1. Mn4FePtNi4, (110) film, about 9 Å thick (on the ordered crystal's own axes), with Co for the outermost Mn: r2SCAN electronic DOS in a window of about ±0.2 eV centered on the Fermi energy 0.408 states/eV per atom, spin polarization P close to the Fermi level -33.68 %, max. atomic spin moment m$_s$ 3.984 μB
2. SrAg2GaSi (I4mm), (100) surface, 4.4 Å film: SOGGA (remark: doubtful) electronic DOS in a window of about ±0.2 eV centered on the Fermi energy 0.443 states/eV per atom
3. intermetallic Ru$_2$RhCoAl$_4$ (R3m, no. 160), (11$\bar{2}$0) slab, 6.2 Å thick film: WC electronic DOS in a window of about ±0.2 eV centered on the Fermi energy 0.864 states/eV per atom
4. V$_2$GeO$_6$ (C2/m, no. 12), (100) slab, 6.9 Å thick film: r2SCAN electronic DOS in a window of about ±0.2 eV centered on the Fermi energy 0.135 states/eV per atom, spin polarization P close to the Fermi level 100 %, max. atomic spin moment m$_s$ 0.892 μB
5. intermetallic Ba$_2$Pt$_2$In (C2/c, no. 15), (010) slab, 9.3 Å thick film: HSE06 electronic DOS in a window of about ±0.2 eV centered on the Fermi energy 0.425 states/eV per atom
6. intermetallic LaYRuCu, (110) surface slab, roughly 7 Å in thickness, outermost Cu sites occupied by Ni: r2SCAN (remark: doubtful) electronic DOS in a window of about ±0.2 eV centered on the Fermi energy 0.590 states/eV per atom
7. intermetallic NbWMo, (110) surface slab, ~8 Å slab cut parallel to {10-10} of the hexagonal parent structure, with Ta occupying the outermost W sites: optB88-vdW electronic DOS in a window of about ±0.2 eV centered on the Fermi energy 0.955 states/eV per atom
8. Cr2Fe5 (I4/mmm), (001) surface, 9.6 Å film: r2SCAN electronic DOS in a window of about ±0.2 eV centered on the Fermi energy 0.746 states/eV per atom, spin polarization P close to the Fermi level 45.55 %
9. intermetallic Zr$_2$CoNi (P2$_1$/m, no. 11): HISS electronic DOS in a window of about ±0.2 eV centered on the Fermi energy 0.642 states/eV per atom
10. orthorhombic Cu$_2$GeSe$_3$ (Imm2, no. 44), (010) slab, 11.7 Å thick film: r2SCAN+D3(BJ) electronic DOS in a window of about ±0.2 eV centered on the Fermi energy 0.101 states/eV per atom
11. intermetallic VCrRuGa (F$\bar{4}$3m, no. 216), (110) slab, 6.3 Å thick film: r2SCAN (remark: doubtful) electronic DOS in a window of about ±0.2 eV centered on the Fermi energy 0.656 states/eV per atom, spin polarization P close to the Fermi level 3.32 %, max. atomic spin moment m$_s$ 3.537 μB
12. intermetallic LaScGa$_2$ (Fm$\bar{3}$m, no. 225), (110) slab, 5.0 Å thick film: r2SCAN electronic DOS in a window of about ±0.2 eV centered on the Fermi energy 1.181 states/eV per atom
13. hafnium niobium aluminum carbide (Hf$_3$NbAl$_2$C$_2$) (P3m1, no. 156), (11$\bar{2}$0) slab, 6.4 Å thick film: HISS electronic DOS in a window of about ±0.2 eV centered on the Fermi energy 0.387 states/eV per atom
14. intermetallic LaAu$_3$Al$_3$, (100) surface slab, roughly 9 angstroms thick, using the ordered phase's crystallographic axes, outermost aluminum atoms replaced by gallium: r2SCAN electronic DOS in a window of about ±0.2 eV centered on the Fermi energy 0.438 states/eV per atom
15. tantalum niobium carbide (TaNb$_3$C$_2$) (Pmn2$_1$, no. 31), (100) slab, 6.1 Å thick film: r2SCAN+rVV10 electronic DOS in a window of about ±0.2 eV centered on the Fermi energy 0.718 states/eV per atom
16. scandium tin oxide (Sc$_6$Sn$_2$O) (P$\bar{3}$m1, no. 164), (0001) slab, 10.2 Å thick film: HSE06 electronic DOS in a window of about ±0.2 eV centered on the Fermi energy 0.735 states/eV per atom
17. LaRh6In5 (Cmmm), (010) surface, 13.6 Å film: HSE06 electronic DOS in a window of about ±0.2 eV centered on the Fermi energy 0.392 states/eV per atom
18. intermetallic Ta$_3$Nb$_8$ (C2/m, no. 12), (001) slab, 18.6 Å thick film: HSE06 electronic DOS in a window of about ±0.2 eV centered on the Fermi energy 1.031 states/eV per atom
19. tungsten indium oxide (WInO$_4$) (Cmmm, no. 65), (010) slab, 14.1 Å thick film: r2SCAN electronic DOS in a window of about ±0.2 eV centered on the Fermi energy 0.479 states/eV per atom
20. vanadium tin selenide (VSnSe$_4$) (C2/m, no. 12), two-dimensional (2D) nanosheet, 1 layer thick: EV93 electronic DOS in a window of about ±0.2 eV centered on the Fermi energy 0.372 states/eV per atom, spin polarization P close to the Fermi level 73.90 %, max. atomic spin moment m$_s$ 1.281 μB
21. intermetallic FeCo$_2$Pt$_3$Ni$_2$ (P4mm, no. 99), (110) slab, 3.8 Å thick film: PBEsol electronic DOS in a window of about ±0.2 eV centered on the Fermi energy 1.318 states/eV per atom, spin polarization P close to the Fermi level -62.26 %, max. atomic spin moment m$_s$ 3.043 μB
22. platinum palladium germanide (PtPd$_2$Ge$_4$) (R$\bar{3}$m, no. 166), (10$\bar{1}$1) slab, 13.5 Å thick film: r2SCAN electronic DOS in a window of about ±0.2 eV centered on the Fermi energy 0.360 states/eV per atom
23. FeAuSb4 (P21/c), (010) surface, 12.8 Å film: PBEsol electronic DOS in a window of about ±0.2 eV centered on the Fermi energy 0.480 states/eV per atom, spin polarization P close to the Fermi level 2.70 %, max. atomic spin moment m$_s$ 1.014 μB
24. zirconium tantalum oxide (ZrTaO$_4$) (P2$_1$/c, no. 14), (001) slab, 5.3 Å thick film: PBEsol electronic DOS in a window of about ±0.2 eV centered on the Fermi energy 0.495 states/eV per atom
25. V$_4$ZnC$_2$S (P$\bar{6}$m2, no. 187), (11$\bar{2}$0) slab, 7.5 Å thick film: r2SCAN electronic DOS in a window of about ±0.2 eV centered on the Fermi energy 0.738 states/eV per atom
26. scandium molybdenum oxide (ScMoO$_2$) (R$\bar{3}$m, no. 166), (10$\bar{1}$0) slab, 3.5 Å thick film: HISS electronic DOS in a window of about ±0.2 eV centered on the Fermi energy 0.262 states/eV per atom
27. intermetallic Y$_5$Sc$_4$In$_4$ (I4/m, no. 87), (101) slab, 8.8 Å thick film: LDA electronic DOS in a window of about ±0.2 eV centered on the Fermi energy 1.609 states/eV per atom
28. iridium silver germanide (IrAgGe$_2$) (Pmn2$_1$, no. 31), (100) slab, 5.5 Å thick film: PBEsol electronic DOS in a window of about ±0.2 eV centered on the Fermi energy 0.496 states/eV per atom
29. intermetallic Zr$_2$Co$_2$Al (P4/mbm, no. 127), (100) slab, 13.7 Å thick film: r2SCAN electronic DOS in a window of about ±0.2 eV centered on the Fermi energy 0.795 states/eV per atom
30. intermetallic YRuCo$_2$Ga$_4$ (R$\bar{3}$m, no. 166): r2SCAN electronic DOS in a window of about ±0.2 eV centered on the Fermi energy 0.484 states/eV per atom
31. intermetallic Ga$_2$Sn$_2$Bi (P4/mbm, no. 127), (100) slab, 12.8 Å thick film: PBEsol (remark: doubtful) electronic DOS in a window of about ±0.2 eV centered on the Fermi energy 0.387 states/eV per atom
32. intermetallic MnCoZn$_2$ (I4/mmm, no. 139), (100) slab, 5.5 Å thick film: r2SCAN electronic DOS in a window of about ±0.2 eV centered on the Fermi energy 0.380 states/eV per atom, spin polarization P close to the Fermi level -16.97 %, max. atomic spin moment m$_s$ 3.967 μB